Simulation summary

HfZrGe2O8 [No. 44]; M08-HX; theoretical VBM–CBM gap 7.65 eV
CaRh2GaGe [No. 107], Zn_Ga defect, 1 out of 5; r²SCAN+SOC (remark: doubtful: it includes the strain energy of another functional's geometry); ΔE_sub 0.86 eV
CaCo4As2 [P42/mnm], (100) surface, 14.4 Å film; DFT-HSE06; average DOS within approximately ±0.2 eV of the Fermi level 0.115 states/eV per atom; spin polarisation in the vicinity of the Fermi level 28.36 %
Ti2TaFe [No. 123], neutral Ta_Fe defect, periodic cell with 32 atoms; DFT-r2SCAN; average DOS within approximately ±0.4 eV of the Fermi level 0.862 states/eV per atom
Y3Ni2Si2 (010) [No. 71], 4.1 Å thick film; optPBE-vdW; average DOS within approximately ±0.2 eV of the Fermi level 1.006 states/eV per atom
Al6As5Sb [No. 21], neutral Al_i defect, supercell size: 24 atoms, reference: pure elements; MACE-MPA-0+D3(BJ) (machine-learned potential); E_form 1.69 eV
Zr2Ti3O5 [No. 12]; MACE-MPA-0 (machine-learned potential); enthalpy of formation -2.56 eV/atom
Pd2CuAgBr12 [No. 12]; MACE-MPA-0 (machine-learned potential) (remark: doubtful: it includes the strain energy of another functional's geometry); enthalpy of formation -0.37 eV/atom
YSc2Hf3N6 [No. 12]; DFT-r2SCAN; lattice parameter along the a axis 5.593 Å; length of lattice vector b 9.687 Å; lattice parameter c 5.620 Å
Ba2HfOS3 [No. 71]; MACE-MPA-0 (machine-learned potential) (remark: without LO-TO splitting); maximum zone-center phonon frequency (no LO-TO splitting) 280 cm^-1
UCo (110) [No. 199], 8.8 Å thick film; DFT-PBEsol; highest spin magnetic moment among all atomic sites 0.910 Bohr magnetons
YNi3Ga2 [P6/mmm], Sc substituting for Y (6-fold site), 1 in 6; DFT-r2SCAN; ΔE_sub 0.11 eV
Ir2NiCu2Al5 [No. 38]; DFT-PBEsol; average DOS within approximately ±0.2 eV of the Fermi level 0.287 states/eV per atom; isotropic shear modulus μ (Hill approximation) 51.19 GPa; Young's modulus E in the Hill approximation 140.3 GPa; isotropic Poisson ratio (VRH) 0.370; polycrystalline longitudinal sound velocity 5.229 km/s; polycrystalline transverse sound velocity 2.374 km/s
Ti2NbGe2 (100) [No. 127], 10.2 Å thick film; BEEF-vdW; E_surf 2.26 J m-2
Y2AgSn [No. 123]; r²SCAN+SOC; average DOS within approximately ±0.4 eV of the Fermi level 0.715 states/eV per atom
LuWO4 (010) [No. 13], 11.0 Å thick film; HSE03 (remark: doubtful); theoretical VBM–CBM gap 0.22 eV
CaMg2N2 [No. 164], Ge_N defect, 1 out of 18; MVS; net spin magnetization integrated over the cell 0.993 Bohr magnetons; highest spin magnetic moment among all atomic sites 0.254 Bohr magnetons
Cd5ZnSTe5 [No. 156], In_Cd defect (site 4 of 5), 1 out of 15; DFT-HSE06; theoretical maximum bandgap in the neighbourhood of the Fermi energy 0.458 eV; theoretical energy separation between the highest filled and lowest empty states 0.000 eV
Zr10NiSnSb4 [No. 5]; DFT-HSE06; average DOS within approximately ±0.4 eV of the Fermi level 0.604 states/eV per atom
NaCd4As3 (11-20) [No. 166], 4.4 Å thick film; DFT-HSE06; valence band maximum below the vacuum level 4.75 eV
TiAl3-type VPd3, W_V defect, 1 out of 8; PBEsol+DMFT; largest persistent d-electron local moment in the paramagnet 1.428 Bohr magnetons; maximum instantaneous local moment of a d shell 2.341 Bohr magnetons
CoPt2Cu [P4/mmm]; DFT-PBEsol; min. optical phonon freq. at Γ (imag. as negative) 87.74 cm^-1
RuNi2Cu2Al5, slab cut parallel to the (110) plane, approximately 8 Å thick, indexed in the unit cell of the ordered structure; DFT-PBEsol; lattice parameter along the a axis 4.176 Å; length of lattice vector b 14.35 Å; average nearest-neighbour interatomic distance 2.475 Å; thickness d from the bottommost to the topmost atom 6.426 Å
ZrNb4Mn5 (101) [No. 123], 9.0 Å thick film; DFT-HSE06 (remark: doubtful: it includes the strain energy of another functional's geometry); E_surf 1.59 J m-2
SnSi2 [No. 10], neutral Si_Sn defect (next to 2 Si and 2 Sn), periodic cell with 24 atoms; HISS; theoretical maximum bandgap in the neighbourhood of the Fermi energy 0.902 eV; theoretical energy separation between the highest filled and lowest empty states 0.902 eV
CsCl-type LaTl (110) [No. 221], 8.3 Å thick film; r²SCAN+SOC; average DOS within approximately ±0.2 eV of the Fermi level 1.330 states/eV per atom
CoIn6Bi2 [P-62m], (10-10) surface, 6.9 Å film; DFT-PBEsol (remark: doubtful); average DOS within approximately ±0.2 eV of the Fermi level 0.605 states/eV per atom
Ti2VCN2 [No. 107], neutral Va_C defect, periodic cell with 30 atoms; DFT-HSE06; average DOS within approximately ±0.4 eV of the Fermi level 0.310 states/eV per atom
Nb6TeSe [No. 200]; DFT-r2SCAN; volume 17.6 Å³ per atom
Na2TiGeO5 [P4/nmm], neutral O vacancy (1-fold site), 36-atom cell, from the pure elements; SevenNet-0 (machine-learned potential); E_form 5.38 eV
YAuSi [P63mc]; DFT-PBEsol; enthalpy of formation -0.90 eV/atom
AgPSe (100) [No. 62], 18.4 Å thick film; HISS+SOC (remark: doubtful: it includes the strain energy of another functional's geometry); E_surf 0.19 J m-2